Simulation summary

r²SCAN+rVV10 gives a loss peak (mostly the O-H stretch of OH bonded to Si) in the infrared difference spectrum (after less before, reacting groups only, field normal to the surface, 20 cm-1 line width) of the step La-O-H* + HfCl4 → La-O-HfCl3* + HCl (earlier: LaCp3 binds at O-H and loses Cp as CpH, then H2O replaces the grafted group's Cp with OH, releasing CpH (twice)) on α-cristobalite SiO2(101) slab bearing 4.9 single silanols (≡Si-OH) per square nanometer of surface (1.6 nm² supercell) (remark: such values missed their lab check in r2SCAN+rVV10; other bonds also changed, which the equation doesn't show; the product may have lower forms) a wave number (harmonic) of 3837 cm⁻¹.
r2SCAN predicts that a Mg-for-In substitution next to a P antisite on the In site in zincblende InP (charge +1, Cs symmetry, local vibrational mode: the 4th highest of 12 found about its light atoms) (remark: further local modes may be missing) has a wave number within the harmonic approximation of 376 cm⁻¹.
PBEsol predicts that the band of the bend of CH bonded to two C and Ru (mixed with the C-C stretch of CH bonded to two C and Ru; the 2nd highest in wavenumber of 5 such; 2 modes per cell) at the reacting site after the step O-H* + Ru(EtCp)2 → O-Ru(EtCp)* + EtCpH on hydroxylated α-Al2O3(0001) (15.3 bridging OH/nm²) (1.4 nm² supercell) (remark: such values missed their lab check in r2SCAN+rVV10; the product may have lower forms) has a mean harmonic wavenumber weighted by IR intensity of 1180 cm⁻¹.
HSE06 predicts that a substitutional Al dopant next to a substitutional Bi dopant in diamond-cubic Ge in No. 227 (at the measured lattice, charge 0, C3v symmetry, local vibrational mode: the 2nd highest of 2, mainly a stretch of Bi-Al) has a harmonic vibrational frequency (64-site supercell, single k-point) of 310 cm⁻¹.